Computed values

amorphous Ru60Al15O25, melt-quenched by PBEsol (remark: its elements have begun to separate, so it may depend on the cell's size; a learned potential made the glass) → shortest distance from Al to the nearest Al 2.58 Å, shortest distance from Al to the nearest O 1.72 Å, shortest distance from Al to the nearest Ru 2.45 Å, shortest distance from O to the nearest O 2.38 Å, shortest distance from O to the nearest Ru 1.93 Å, shortest distance from Ru to the nearest Ru 2.32 Å
Al$_{3}$Zr$_{4}$ in No. 191, vacancies created by randomly removing Al atoms, c = 6.2/100 per lattice site, or 14% relative to Al sites only by PBEsol → shortest distance from Al to the nearest Al 2.64 Å, shortest distance from Al to the nearest Zr 2.94 Å, shortest distance from Zr to the nearest Zr 2.52 Å